First-principles data

Task: estimate the r2SCAN+U result for the nickel aluminum titanium oxide NiAl2TiO6 (R3, rhombohedral).
Answer: shear modulus G 124 GPa and Young's modulus of elasticity 315 GPa

Task: estimate the r²SCAN result for the barium palladium selenide BaPdSe2 (Cmcm, orthorhombic).
Answer: mean atomic volume 28.8 Å³ per atom

Q: What does r²SCAN give for CrB-type YSi (Cmcm)?
A: The mean atomic volume is 21.7 Å³ per atom.

Task: estimate the r²SCAN result for the cobalt gallium aluminum oxide CoGaAl2O6 (R3, rhombohedral).
Answer: shear modulus G 144 GPa and Young's modulus of elasticity 363 GPa

Task: estimate the r²SCAN result for Tl2Zr4N3 (R-3m).
Answer: mean atomic volume 16.2 Å³ per atom

Task: estimate the r²SCAN result for a (10-14)-oriented surface of intermetallic Mn2Co3Ga (P-3m1, trigonal).
Answer: surface formation energy 2.22 J/m2

Task: estimate the r²SCAN result for Be2Ge2AsP3 (Pc).
Answer: mean atomic volume 18.0 Å³ per atom

Task: estimate the r2SCAN+U result for the copper chromium iridium oxide Cu3Cr2IrO6 (C2/m, monoclinic).
Answer: formation energy -1.38 eV atom⁻¹

Q: What does r²SCAN give for zinc-blende CdTe?
A: The formation energy is -0.57 eV atom⁻¹.
Experiment gives it a formation enthalpy of -22.1 kcal/mol (zincblende).

Task: estimate the HSE06, as a correction to r2SCAN+rVV10 result for a (100)-oriented surface of scandium carbide Sc4C3 (I-43d, cubic).
Answer: ionization energy of the lowest-energy surface (HSE06) 3.19 eV and depth of the HSE06 conduction band minimum below the vacuum level 2.22 eV

Q: What does r²SCAN give for Li2Sc2W3TeO16 (P2)?
A: The formation energy with respect to competing phases is -2 meV atom⁻¹ and the atomization energy per atom is 5.95 eV atom⁻¹.

Task: estimate the r2SCAN+rVV10 result for AgAlP2S6 (P-31c).
Answer: formation energy -0.53 eV atom⁻¹

Task: estimate the HSE06 result for Th2CdZnAs2N2 (R-3m, rhombohedral).
Answer: HSE06-calculated position of the strongest infrared absorption line 320 cm⁻¹, maximum IR mode intensity calculated with HSE06 4901 km/mol per formula unit, ΣI_IR/V (all modes, HSE06) 65.06 km/mol per Å³, strongest IR line intensity normalized to the sum of all IR intensities, calculated with HSE06 47 % and highest zone-centre vibrational wavenumber from HSE06, excluding the LO shift 641 cm⁻¹

Q: What does r²SCAN give for Sr3Ni2GeSi3O15 (Cc, monoclinic)?
A: The mean atomic volume is 11.4 Å³ per atom.

Q: What does r2SCAN+rVV10 give for Sn4As2Se (R-3m)?
A: The total magnetic moment per atom is 0.00 μB/atom.

Task: estimate the r²SCAN result for Be31InPTe31 (Cm, monoclinic).
Answer: mean atomic volume 22.8 Å³ per atom

Task: estimate the r²SCAN result for the calcium magnesium nitride CaMg5N4 (P6_3/mmc, hexagonal).
Answer: formation energy -0.81 eV atom⁻¹

Q: What does r2SCAN+rVV10 give for Tl2Se (P63/mmc)?
A: The ρ is 8.29 g/cm3, the formation energy with respect to competing phases is 32 meV atom⁻¹, the atomization energy per atom is 2.86 eV atom⁻¹ and the electronic density of states at the Fermi level N(EF) is 0.08 per eV per atom.
In experiments on Tl2Se (phase not stated), the cohesive energy is 2.37 eV per atom (heats of formation). In experiments on Tl2Se (tetragonal, P4/n), the density is 9.05 g/cm³.

Task: estimate the PBE0 result for Ba2TaVO6 (I4/mmm).
Answer: theoretical minimum direct energy gap 2.82 eV, ρ 7.57 g/cm3 and formation energy with respect to competing phases -24 meV atom⁻¹

Q: What does r2SCAN+rVV10 give for Ca3C18F2 (P-62m, hexagonal)?
A: The shear modulus G is 82 GPa and the Young's modulus of elasticity is 206 GPa.

Q: What does r²SCAN give for Ba3B12Se2 (I4/mmm, tetragonal)?
A: The B0 is 73 GPa.

Task: estimate the r2SCAN+U result for MnTa2(P2O7)3 (P2_1/c, monoclinic).
Answer: shear modulus G 40 GPa and Young's modulus of elasticity 89 GPa

Task: estimate the LDA result for the tantalum beryllium silicide Ta3Be2Si (Cmcm, orthorhombic).
Answer: mean atomic volume 13.2 Å³ per atom

Q: What does r²SCAN give for Na2BiSbO6 (Pnn2, orthorhombic)?
A: The total magnetic moment per atom is 0.00 μB/atom.